Simulation summary

r2SCAN gives an O atom (bonded to 2 In, 1 Ga and 1 Zn; 3.06 Å from the defect) at an O vacancy (charge +2; the missing O was bonded to 1 In, 1 Ga and 1 Zn; nearest metals In at 2.2 Å, Ga at 2.4 Å, Zn at 2.7 Å, Zn at 2.8 Å and In at 3.2 Å) in InGaZnO₄ in the amorphous state (remark: not checked against measurements; a learned potential made the glass; without the cell's charged background, about 0.2 eV higher per unit of positive charge; with the core hole its sign may differ) an initial-state O 1s binding-energy shift (relative to its element's mean in the defect-free film) of 0.28 eV and an initial-state O 1s binding-energy shift (relative to the same atom without the defect) of 0.22 eV.